1. monoclinic La₂Rh₂Sn₃ (C2/m, no. 12): r2SCAN mean Bader basin volume (La) 23.0 Å³, mean Bader basin volume (Rh) 22.6 Å³, mean Bader basin volume (Sn) 24.4 Å³
2. Ca3Ce2ThP6 (C2/m): r2SCAN+rVV10 mean Bader basin volume (Ca) 14.0 Å³, mean Bader basin volume (Ce) 19.6 Å³, mean Bader basin volume (Th) 22.0 Å³, mean Bader basin volume (P) 32.4 Å³
3. tetragonal CaCuZn₆ (P4/mmm, no. 123): r2SCAN mean Bader basin volume (Ca) 14.5 Å³, mean Bader basin volume (Cu) 14.9 Å³, mean Bader basin volume (Zn) 18.1 Å³
4. orthorhombic TiAgAl (Imma, no. 74): r2SCAN mean Bader basin volume (Ti) 13.5 Å³, mean Bader basin volume (Ag) 23.4 Å³, mean Bader basin volume (Al) 13.3 Å³
5. tetragonal LaRhSn₅ (P4/mmm, no. 123): r2SCAN mean Bader basin volume (La) 22.3 Å³, mean Bader basin volume (Rh) 20.5 Å³, mean Bader basin volume (Sn) 26.1 Å³
6. triclinic (C₆H₆O₂)(C₁₀H₂N₄) (P1̄, no. 2): r2SCAN+rVV10 mean Bader basin volume (C) 9.6 Å³, mean Bader basin volume (H) 5.0 Å³, mean Bader basin volume (O) 16.2 Å³, mean Bader basin volume (N) 23.3 Å³
7. monoclinic C₁₅H₁₈ClF₂NO (C2, no. 5): r2SCAN+rVV10 mean Bader basin volume (C) 8.7 Å³, mean Bader basin volume (H) 5.8 Å³, mean Bader basin volume (O) 13.9 Å³, mean Bader basin volume (N) 8.3 Å³, mean Bader basin volume (Cl) 34.4 Å³, mean Bader basin volume (F) 15.5 Å³
8. tetragonal Zr₂NbIn (P4/mmm, no. 123): r2SCAN mean Bader basin volume (Zr) 17.6 Å³, mean Bader basin volume (Nb) 23.3 Å³, mean Bader basin volume (In) 25.8 Å³
9. Ce3CuGeS7 (P63): r2SCAN mean Bader basin volume (Ce) 20.0 Å³, mean Bader basin volume (Cu) 13.1 Å³, mean Bader basin volume (Ge) 12.1 Å³, mean Bader basin volume (S) 26.1 Å³
10. orthorhombic DyNiGe (Pnma, no. 62): r2SCAN mean Bader basin volume (Dy) 16.0 Å³, mean Bader basin volume (Ni) 16.0 Å³, mean Bader basin volume (Ge) 20.4 Å³
11. orthorhombic Y₂ScPtGa₃Ge₂ (Amm2, no. 38): r2SCAN mean Bader basin volume (Y) 15.6 Å³, mean Bader basin volume (Sc) 12.0 Å³, mean Bader basin volume (Pt) 24.9 Å³, mean Bader basin volume (Ga) 17.4 Å³, mean Bader basin volume (Ge) 25.9 Å³
12. La8MgCu2 (C2/m): r2SCAN mean Bader basin volume (La) 31.8 Å³, mean Bader basin volume (Mg) 32.2 Å³, mean Bader basin volume (Cu) 29.4 Å³
13. monoclinic Cs₂Tl₃F₅ (C2/m, no. 12): r2SCAN mean Bader basin volume (Cs) 35.0 Å³, mean Bader basin volume (Tl) 29.2 Å³, mean Bader basin volume (F) 16.4 Å³
14. hexagonal Zr₃Pt₂CuAl₃ (P6̄2m, no. 189): r2SCAN mean Bader basin volume (Zr) 14.0 Å³, mean Bader basin volume (Pt) 29.5 Å³, mean Bader basin volume (Cu) 24.7 Å³, mean Bader basin volume (Al) 10.3 Å³
15. hexagonal Nb₂Te₃Se (P6̄m2, no. 187): r2SCAN+rVV10 mean Bader basin volume (Nb) 15.5 Å³, mean Bader basin volume (Te) 32.8 Å³, mean Bader basin volume (Se) 28.9 Å³
16. monoclinic K₂U₃TaO₁₂ (C2/m, no. 12): r2SCAN+U mean Bader basin volume (K) 22.1 Å³, mean Bader basin volume (U) 14.8 Å³, mean Bader basin volume (Ta) 9.0 Å³, mean Bader basin volume (O) 16.9 Å³